Simulation summary

When SiH2Cl* dissociation to SiH2* + Cl* over Si-terminated HfSi(210) (lattice constants b < c < a) is calculated with harmonic transition-state theory on r²SCAN+rVV10//rev-vdW-DF2 (remark: the same calculation in rev-vdW-DF2 missed its lab check on barriers), the log10 of the forward rate constant in s⁻¹ (200 °C) is 12.3, the log10 of the forward rate constant in s⁻¹ (300 °C) is 12.4, the log10 of the forward rate constant in s⁻¹ (400 °C) is 12.4 and the log10 of the backward rate constant in s⁻¹ (300 °C, per site at unit coverages) is 8.1.

We ran r²SCAN+rVV10 on Mo adatom on a free-standing 1H-MoS2 monolayer with two neighbouring V_S2 column vacancies, top and bottom S missing in each (transition-state structure for through-plane migration across the sheet) (remark: a lower path may be missing) and found that its distance from the sheet's mid-plane is 1.06 Å, its Bader charge of Mo is 0.52 e, its Hirshfeld moment of Mo is 0.00 μB, its net spin moment is 0 μB, its shortest Mo-Mo distance is 2.40 Å and its shortest Mo-S distance is 2.52 Å.

When the bcc Mo(110) / 2 atomic planes of hcp Ru(0001) / bcc Mo(110) junction (listed from the bottom up, matched at 14:15:14 surface cells, strained by up to 1.8%, each crystal's close-packed rows turned from the last one's by 11° then 11°) is calculated with r²SCAN + Landauer transport (remark: this method missed its lab check on sharp joins of pure metals; an idealized interface; a layer is distorted or partly rebuilt), the specific resistance is 1.12 fΩ m², the mean electron reflection probability is 56.8 % and the Landauer conductance per area is 0.5056 ×10¹⁵ S/m².

We ran ωB97X-D3(BJ) on gaseous SbClBr2⁻ (doublet, anion of: dibromochloroantimony) and found that its Hirshfeld charge on the Sb atom is 0.20 e, its Hirshfeld charge on the Cl atom is -0.26 e, its Hirshfeld charge on each Br atom is -0.47 e, its Hirshfeld spin population on the Sb atom is 0.82, its Hirshfeld spin population on the Cl atom is 0.07 and its Hirshfeld spin population on each Br atom is 0.06.

When interstitial As in monoclinic HfO2 (P2_1/c, No. 14) (optimal growth conditions for doping, As at 0 eV on a chemical-potential scale where the pure element is 0) is calculated with r²SCAN with HSE06 band edges (remark: a lower state may be missing; not checked against measurements), the formation energy with Fermi level at valence band top (charge +2) is 0.14 eV, the formation energy with Fermi level at valence band top (charge +1) is 2.31 eV, the formation energy with Fermi level at valence band top (charge 0) is 7.02 eV, the formation energy with Fermi level at valence band top (charge -1) is 10.53 eV, the formation energy with Fermi level at valence band top (charge -2) is 15.15 eV and the formation energy with Fermi level at valence band top (charge -3) is 19.15 eV.

When the 180° domain wall on the (100) plane in tetragonal PbTiO3 (+2% in-plane biaxial strain, polar axis out of plane) is calculated with r²SCAN+rVV10, the mean bond length of Ti (inside a domain) is 2.005 Å, the mean bond length of Pb (inside a domain) is 2.838 Å, the mean bond length of Ti (at the wall) is 2.002 Å and the mean bond length of Pb (at the wall) is 2.829 Å.

When interstitial Ti in zinc-blende ZnSe (F-43m) is calculated with r²SCAN with HSE06 band edges (remark: a lower state may be missing; a charge may not be stable; a further charge may be stable), the highest stable charge is 4 e.

We ran HSE06 on r²SCAN geometries on Co_i in amorphous CaMgSi2O6 (total charge -1, E_F halfway between the band edges, sample mean over cells with the metal at each cell's lowest-energy site) (remark: not checked against measurements; a learned potential made the glass) and found that its solution energy (against a free Co atom) is 0.66 eV.

We ran LC-ωPBE-D3(BJ)/SMD//B3LYP-D4 with no outer waters on the aqueous conversion of [Ce(C2H3O2)(OH)(H2O)5]⁺ (distorted dodecahedral, doublet, ligand bound by 2 carboxyl O) to [Ce(C2H3O2)(OH)(H2O)3]⁺ (pentagonal pyramidal, doublet, ligand bound by 2 carboxyl O) (balanced by liquid water; ligand, in any protonation state: acetate) (remark: not checked against measurements) and found that its standard Gibbs energy change at 25 °C is -9.5 kJ/mol.

When one impact of a neutral 35 eV Ar atom on adsorbate-free Cu(111) (normal impact, aim point at in-plane distances of 0.71 and 1.90 Å from two outermost-layer Cu atoms, sample at 0 K, depths referenced to the topmost host atom, negative outward) is calculated with r²SCAN molecular dynamics (remark: one trajectory, not a mean), the distance from the projectile to its nearest atom (at 1 fs) is 3.99 Å, the distance from the projectile to its nearest atom (at 6 fs) is 3.35 Å, the distance from the projectile to its nearest atom (at 11 fs) is 2.72 Å, the distance from the projectile to its nearest atom (at 16 fs) is 2.10 Å, the distance from the projectile to its nearest atom (at 21.3 fs) is 1.54 Å and the distance from the projectile to its nearest atom (at 25.2 fs) is 1.38 Å.

We ran ωB97M-V//ωB97X-D3(BJ) on gaseous C7H21O4Si4 (SMILES C[Si]1O[Si](C)(C)O[Si](C)(C)O[Si](C)(C)O1) (remark: not checked against measurements) and found that its adiabatic electron affinity is 1.53 eV.

When XeF2 on clean C54-TiSi2(001) (coverage 0.64 per nm², reacted: split into Xe (on Ti) and 2 × F (on Ti), 2 Xe-F bonds opened) is calculated with rev-vdW-DF2 (remark: the thin slab distorts; the surface is metastable, as it has a lower form), the shortest bond from adsorbate F to surface Ti is 1.80 Å.

We ran ωB97X-D3(BJ) on gaseous HfEtCl3⁻ (doublet, anion of: trichloro(ethyl)hafnium) and found that its Hirshfeld charge on the Hf atom is 0.37 e, its Hirshfeld charge on the ethyl ligand is -0.35 e, its least positive Hirshfeld charge on one Cl atom is -0.35 e, its most positive Hirshfeld charge on one Cl atom is -0.33 e, its Hirshfeld spin population on the Hf atom is 0.84 and its Hirshfeld spin population on the ethyl ligand is 0.05.

We ran HSE06 on a P-on-Al substitution in alpha-Al2O3 (total magnetic moment 0 μB for q = -2 and 1 μB for q = -3) (remark: one charge is never the lowest (negative U)) and found that its mass-weighted displacement ΔQ between the charge states (-2/-3) is 3.02 amu^½ Å and its largest displacement of an atom between the charge states (-2/-3) is 0.36 Å.

When N_Sb at the (111) intrinsic stacking fault in cubic gallium antimonide GaSb (F-43m, No. 216) (charge state 0) is calculated with HSE06 on r²SCAN geometries (remark: not checked against measurements), the segregation energy (on the site nearest the fault plane, negative if bound) is 0.014 eV and the segregation energy (on the lowest site near the fault, negative if bound) is 0.000 eV.

We ran r²SCAN+rVV10 with PBEsol's Born charges and ε∞ on a coherent, periodic (110) multilayer of perovskite-phase SrTiO3 and BaZrO3 (1 and 1 cation planes in turn, stress-free, space group Fmm2, pseudocubic axes a ≤ b, single domain at 0 K and fixed strain) (remark: this method missed its lab check; the cell is polar, so this may be a frozen ferroelectric's response; omits the quantum motion that keeps real SrTiO3 non-polar) and found that its mean static permittivity is 49.7, its static permittivity normal to the layers is 59.8, its static permittivity along a is 59.1, its static permittivity along b is 59.1 and its static permittivity along c is 31.0.